First-principles data

Mg<sub>3</sub>P<sub>2</sub> (110) (Ia-3) with a Cu<sub>2</sub>SnTe<sub>3</sub> (010) (Imm2) overlayer | r²SCAN+rVV10 (remark: this method failed a lab check: work of separation) | work of separation per unit area: 1.14 J/m²
Fm-3m NiSi2(111) on Fd-3m Si(111) | r²SCAN+rVV10 with HSE06 band edges (remark: this method failed a lab check: a barrier's change between two metals on one substrate) | electron injection barrier: 0.58 eV | hole injection barrier: 0.53 eV [experimental value: NiSi2 on Si: Schottky barrier for electrons = 0.66 eV (n-type, highest reported value), Schottky barrier for holes = 0.45 eV (single crystal, (110) face, p-type, (110) silicide, 7-fold coordinated interface)]
junction between PbHf<sub>0.25</sub>Ti<sub>0.75</sub>O<sub>3</sub> and KTaO<sub>3</sub> on PbHf<sub>0.25</sub>Ti<sub>0.75</sub>O<sub>3</sub>(001) | a dielectric-dependent hybrid+SOC | valence band lineup (PbHf<sub>0.25</sub>Ti<sub>0.75</sub>O<sub>3</sub> measured from KTaO<sub>3</sub>): 1.060 eV | computed band gap of PbHf<sub>0.25</sub>Ti<sub>0.75</sub>O<sub>3</sub>: 2.509 eV | computed band gap of KTaO<sub>3</sub>: 3.784 eV
P-4m2 AlGaAs2(100) [zincblende (110)] on R3m BaTiO3(11-20) | r²SCAN+rVV10 with HSE06 band edges | valence band lineup (AlGaAs<sub>2</sub> measured from BaTiO<sub>3</sub>): 3.49 eV | conduction band lineup (AlGaAs<sub>2</sub> measured from BaTiO<sub>3</sub>): 1.57 eV
MgBr<sub>2</sub> (0001) (P-3m1) on SrO (100) (Fm-3m) | r²SCAN+rVV10 with HSE06 band edges | valence band lineup (MgBr<sub>2</sub> measured from SrO): -3.19 eV | conduction band lineup (MgBr<sub>2</sub> measured from SrO): -2.51 eV
crystalline Mo<sub>3</sub>Ta electrode on a-ZrO<sub>2</sub>, with 2 interfacial O atoms per nm² | r²SCAN with HSE06 band edges (remark: a learned potential made the glass; doubtful) | hole injection barrier: 3.954 eV
film of Ir (111) on NiGe (111) (MnP type) | r²SCAN+rVV10 | interfacial spacing d: 1.99 Å
Mg in place of Ga at the interface of NiAl(001) on GaAs(001), 0.78×10¹⁴ per cm² | r²SCAN (remark: an idealized interface; this method failed its lab check on Si and Ge) | change in n-type Schottky barrier height (doped − undoped): 0.11 eV
BaWO<sub>4</sub> (001) (I4<sub>1</sub>/a) with a Ni (100) (Fm-3m) overlayer | r²SCAN+rVV10 | minimum atom–atom distance between film and substrate: 2.04 Å | interfacial dipole shift: 1.49 eV
MoP (10-10) (P-6m2) on top of GdVO<sub>4</sub> (110) (I4<sub>1</sub>/amd) | r²SCAN+rVV10 with HSE06 band edges (remark: this method failed a lab check: a barrier's change between two metals on one substrate; 4f levels left out) | electron injection barrier: 0.49 eV | hole injection barrier: 3.97 eV
Cmce Ga(111) on R-3m RbNdS2(10-14) | r²SCAN+rVV10 | minimum atom–atom distance between film and substrate: 2.35 Å | interfacial dipole shift: 1.61 eV
Zr<sub>2</sub>Rh/GaN (0001) contact | r²SCAN | interfacial energy per unit area (γ<sub>int</sub>): -2.42 J/m²